DFT results

[HSE06 defect energies in mass action] 4H-SiC, doped with 10^20.45 cm⁻³ Al, grown at 2200 °C with anion share 1 (remark: in holes, at the solubility limit): log10 doping limit (cm⁻³) = 19.38
[VASP (PBEsol with hybrid band edges)] germanium containing 10^20.5 gallium atoms per cm³ and grown at 900 °C (remark: in holes, at the solubility limit): log10 doping limit (cm⁻³) = 20.67
[HSE (33% exact exchange) defect energies in mass action] zinc-doped GaSb with a dopant concentration of 10^19.38 cm⁻³, annealed at 400 °C after growth at 600 °C, an anion share of 0.6 and a hydrogen partial pressure of 10^−1 bar (remark: in holes, at the solubility limit): log10 doping limit (cm⁻³) = 20.46
[VASP (PBEsol, Makov-Payne)] AlGaN with 80% Al content doped with 10^19.5 cm⁻³ of silicon and grown at 900 °C under Δμ(N) = −1 eV (remark: the most electrons that any dose of the donor gives): log10 doping limit (cm⁻³) = 18.89
[our DFT code (r²SCAN)] Zn-doped GaAs (10^19.3 cm⁻³) grown at 875 °C with an anion share of 0.5 (remark: in holes, at the solubility limit): log10 doping limit (cm⁻³) = 20.65
[HSE (25% exact exchange in Si, 33% in Ge) defect energies with mass action] germanium–silicon containing 35% silicon and 10^19.4 gallium atoms/cm³, annealed at 650 °C following growth at 850 °C in a hydrogen ambient of 10^−1.5 bar (remark: in holes, at the solubility limit): log10 doping limit (cm⁻³) = 20.40
[VASP (PBEsol with hybrid band edges)] As-doped ZnTe (10^19.25 cm⁻³) grown at 1000 °C with an anion share of 0.45 (remark: in holes, at the solubility limit): log10 doping limit (cm⁻³) = 19.31
[VASP (PBEsol)] zinc-doped GaP with a dopant concentration of 10^18.3 cm⁻³, annealed at 625 °C after growth at 800 °C, an anion share of 0.9 and a hydrogen partial pressure of 10^−1.5 bar (remark: in holes, at the solubility limit): log10 doping limit (cm⁻³) = 19.69
[VASP (PBEsol)] Cd-doped GaSe (10^18 cm⁻³) grown at 600 °C with an anion share of 1 (remark: in holes, at the solubility limit): log10 doping limit (cm⁻³) = 17.24
[VASP (PBEsol with hybrid band edges)] SnSe, doped with 10^17.2 cm⁻³ Na, grown at 450 °C with anion share 1 (remark: in holes, at the solubility limit): log10 doping limit (cm⁻³) = 19.93
[VASP (PBEsol with hybrid band edges)] silicon containing 10^19.6 gallium atoms per cm³ and grown at 900 °C (remark: in holes, at the solubility limit): log10 doping limit (cm⁻³) = 19.47
[VASP (PBEsol with hybrid band edges)] WS2 with 30% MoS2, doped with 10^20.6 cm⁻³ Ta, grown at 1100 °C with anion share 0.7 (remark: in holes, at the solubility limit): log10 doping limit (cm⁻³) = 20.58
[our DFT code (r²SCAN)] diamond (C), doped with 10^17.5 cm⁻³ B, grown at 1700 °C with 10^−1 bar of hydrogen, annealed at 600 °C (remark: hydrogen from H2 or its compound with the anion, whichever gives it the lower chemical potential; in holes, at the solubility limit): log10 doping limit (cm⁻³) = 20.28
[HSE06 defect energies with mass action] Nb-doped WSe2 (10^20.7 cm⁻³) grown at 1100 °C with an anion share of 0.5 (remark: in holes, at the solubility limit): log10 doping limit (cm⁻³) = 21.03
[VASP (PBEsol with hybrid band edges)] Be-doped BAs (10^18.45 cm⁻³) grown at 900 °C with an anion share of 1 (remark: in holes, at the solubility limit): log10 doping limit (cm⁻³) = 19.22
[our DFT code (r²SCAN)] CuAlO2 with 50% CuGaO2, doped with 10^20.14 cm⁻³ Mg, grown at 900 °C with anion share 0.5 and copper share 1 and 10^−2 bar of hydrogen, annealed at 600 °C (remark: hydrogen from H2 or its compound with the anion, whichever gives it the lower chemical potential; in holes, at the solubility limit): log10 doping limit (cm⁻³) = 20.99
[VASP (PBEsol with hybrid band edges)] BP, doped with 10^19.6 cm⁻³ Be, grown at 1100 °C with anion share 0.5 and 10^0 bar of hydrogen (remark: in holes, at the solubility limit): log10 doping limit (cm⁻³) = 18.64
[our DFT code (r²SCAN)] 4H-SiC, doped with 10^17.8 cm⁻³ Al, grown at 1500 °C with anion share 0.1 and 10^−1 bar of hydrogen, annealed at 1200 °C (remark: hydrogen from H2 or its compound with the anion, whichever gives it the lower chemical potential; in holes, at the solubility limit): log10 doping limit (cm⁻³) = 19.02
[VASP (PBEsol with hybrid band edges)] Tl-doped SnS (10^19.7 cm⁻³) grown at 700 °C with an anion share of 0.9 (remark: in holes, at the solubility limit): log10 doping limit (cm⁻³) = 20.65
[HSE (33% exact exchange) defect energies in mass action] GaAs–AlAs alloy (25% AlAs) with beryllium and tellurium doping levels of 10^18.6 and 10^17.55 cm⁻³, respectively, grown at 400 °C (anion share 1, hydrogen pressure 10^−1 bar) and post-annealed at 400 °C (remark: in holes, at the solubility limit): log10 doping limit (cm⁻³) = 16.23
[VASP (PBEsol with hybrid band edges)] Cd-doped (10^17.6 cm⁻³) InSe alloyed with 20% GaSe and grown at 650 °C with an anion share of 0.78 (remark: in holes, at the solubility limit): log10 doping limit (cm⁻³) = 15.96
[VASP (PBEsol with hybrid band edges)] InAs with 47% GaAs, doped with 10^18.5 cm⁻³ Cd, grown at 600 °C with anion share 0.6 and 10^−1 bar of hydrogen, annealed at 400 °C (remark: in holes, at the solubility limit): log10 doping limit (cm⁻³) = 18.67
[our DFT code (r²SCAN)] germanium containing 10^20.12 boron atoms per cm³ and grown at 600 °C (remark: in holes, at the solubility limit): log10 doping limit (cm⁻³) = 18.20
[our DFT code (r²SCAN)] WS2 grown at 650 °C and anion share 0.3 with As and Cl doping concentrations of 10^18 and 10^19.3 cm⁻³ (remark: in holes, at the solubility limit): log10 doping limit (cm⁻³) = 0.6634
[our DFT code (r²SCAN)] InSe grown at 650 °C and anion share 1 with Cd and O doping concentrations of 10^17.55 and 10^19 cm⁻³ (remark: in holes, at the solubility limit): log10 doping limit (cm⁻³) = 17.44
[our DFT code (r²SCAN)] magnesium-doped CuGaO2 with a dopant concentration of 10^18 cm⁻³, annealed at 600 °C after growth at 910 °C, an anion share of 0.7, a copper share of 1 and a hydrogen partial pressure of 10^0 bar (remark: hydrogen from H2 or its compound with the anion, whichever gives it the lower chemical potential; in holes, at the solubility limit): log10 doping limit (cm⁻³) = 21.45
[our DFT code (r²SCAN)] CdTe grown in a hydrogen ambient (10^0 bar, 1000 °C, anion share 0.25) with P at a doping level of 10^17.2 cm⁻³ (remark: in holes, at the solubility limit): log10 doping limit (cm⁻³) = 19.86
[VASP (PBEsol with hybrid band edges)] germanium containing 10^18 aluminum atoms per cm³ and grown at 700 °C (remark: in holes, at the solubility limit): log10 doping limit (cm⁻³) = 20.23
[VASP (PBEsol with hybrid band edges)] 550 °C-annealed GaP with a GaAs content of 24% and beryllium doping of 10^17.25 cm⁻³ (growth conditions: 800 °C, anion share 0.4, 10^−1 bar hydrogen) (remark: in holes, at the solubility limit): log10 doping limit (cm⁻³) = 19.20
[VASP (PBEsol with hybrid band edges)] beryllium-doped GaAs with a dopant concentration of 10^18 cm⁻³, annealed at 350 °C after growth at 1000 °C, an anion share of 0.5 and a hydrogen partial pressure of 10^−3.5 bar (remark: in holes, at the solubility limit): log10 doping limit (cm⁻³) = 20.23
[our DFT code (r²SCAN)] Be-doped (10^18.25 cm⁻³) GaAs alloyed with 40% GaP and grown at 900 °C with an anion share of 0.4 (remark: in holes, at the solubility limit): log10 doping limit (cm⁻³) = 20.41
[our DFT code (r²SCAN)] GaAs with 45% AlAs, doped with 10^19.5 cm⁻³ Be, grown at 900 °C with anion share 0.65 (remark: in holes, at the solubility limit): log10 doping limit (cm⁻³) = 20.45